Simulation summary

When Lu2Zr3Al3 in Amm2, No. 38 is calculated with DFT (PBE), the average volume per atom is 22 Å³ per atom.

We ran DFT (PBEsol) on BaPbSn2O6 in I4mm (on the lattice of BaPbTi2O6) (remark: without LO-TO splitting) and found that its highest optical phonon frequency at Γ is 903 cm⁻¹.

We ran DFT (PBE) on AsTe in Fm-3m, No. 225 and found that its electronic DOS in a window of about ±0.2 eV centered on the Fermi energy is 0.548 states/eV per atom and its Fermi-surface average of vF is 14.68 10⁵ m/s.

When ordered Hf0.5Zr0.5S2 in P-3m1, No. 164 is calculated with DFT-LDA (remark: without LO-TO splitting), the highest optical phonon frequency at Γ is 345 cm⁻¹.

We ran DFT (r2SCAN) on CsTlHfF6 in P3m1 (remark: doubtful: it includes the strain energy of another functional's geometry) and found that its ΔHf is -3.4 eV/atom.

When an isolated sheet of Sc2SeTe2 (uniaxially strained in-plane by -2.4%, normal to a shortest lattice vector) is calculated with GLLB-SC, the hole effective mass mh* harmonically averaged over directions is 0.217 m_0.

Experimentally, unstrained ScN (rock-salt, Fm-3m) has a smallest direct gap of 2.1 eV. When scandium nitride in F-43m, No. 216 (same cell size and shape as InN) is calculated with optB86b-vdW, the calculated min. direct gap is 2.369 eV.

We ran DFT (PBE) on Lu2Ge2O5 in P-3m1, No. 164 (at p = 1.5 GPa) and found that its calculated min. direct gap is 0.951 eV.

We ran MACE-MPA-0+D3(BJ) (machine-learned potential) on MgZn5O6 in R3, No. 146 ((10-10)-plane biaxial strain: +3%, cell clamped out of plane) and found that its energy relative to the unstrained structure is 19.03 meV/atom and its mean in-plane stress σ∥ (positive = tensile) is 7.824 GPa.

When V3Cr2Ga6 in Pmmn, No. 59 is calculated with DFT (PBE), the a-axis length is 5.093 Å, the cell length b is 8.409 Å and the lattice parameter c is 7.391 Å.

We ran LAK on Mo3Fe3Al2C2 in P-4m2, No. 115 and found that its magnetic moment per atom is 0.8 μ_B/atom.

We ran PET-MAD-S 1.6 (machine-learned potential) on WRe in P3m1 (at 16 GPa) and found that its enthalpy difference with respect to the CsCl-type structure is 229.6 meV/atom.

When Ga2AsBi in P-4m2, No. 115 is calculated with PBE+D3(BJ), the average volume per atom is 27 Å³ per atom.

We ran DFT (r2SCAN) on LaYAl2O6 in I-42m, No. 121 (at p = 1.5 GPa) and found that its a-axis length is 5.262 Å, its lattice parameter c is 7.538 Å, its volumetric mass density is 6.011 g cm⁻³ and its mean distance to the closest neighbouring atom is 1.995 Å.

When GeGaSbSe4 in I-4m2, No. 119 is calculated with DFT (PBEsol), the electronic DOS in a window of about ±0.2 eV centered on the Fermi energy is 0.315 states/eV per atom.

We ran DFT (PBE) on ordered Mg0.2Cd0.4Zn0.4O in C2/m, No. 12 (-2.25% axial strain along [100] at fixed cross-section) and found that its energy relative to the unstrained structure is 4.532 meV/atom and its σ (uniaxial, tension positive) is -5.407 GPa.